MgZr2Al [I4/mmm] / TM / E_f: -0.19 eV per atom
W2ZnO4 [Fd-3m] / r2SCAN meta-GGA / E_f: -1.35 eV per atom
AlCuSTe [I2_12_12_1, no. 24] / DFT-LDA / E_f: -0.56 eV per atom
calcium gold magnesium silicide (CaAuMgSi2) [I-4m2, no. 119] / MS-PBEl / E_f: -0.45 eV per atom
BeCd4S4Se [R3m] / GGA-PBEsol / E_f: -0.62 eV per atom
scandium arsenide (Sc3As2) [R-3m, no. 166] / GGA-PBEsol / E_f: -0.89 eV per atom
Mo-Cu compound Mo4Cu [I4/m, no. 87] / rev-vdW-DF2 (remark: doubtful: it includes the strain energy of another functional's geometry) / E_f: 0.23 eV per atom
calcium silver arsenide (CaAgAs) [F-43m, no. 216] / r2SCAN meta-GGA / E_f: -0.69 eV per atom
Al4As4BSb [Imm2, no. 44] / PET-MAD-S 1.6+D3(BJ) (machine-learned potential) / E_f: -0.26 eV per atom
calcium rhodium nitride (CaRhN) [P4_2/mmc, no. 131] / r2SCAN meta-GGA / E_f: -0.72 eV per atom
indium magnesium fluoride (InMgF3) [Pm-3m, no. 221] / PET-MAD-S 1.6 (machine-learned potential) / E_f: -2.97 eV per atom
vanadium tungsten niobium silicide (VW2NbSi4) [Pmm2, no. 25] / MS1 (remark: doubtful: it includes the strain energy of another functional's geometry) / E_f: -0.04 eV per atom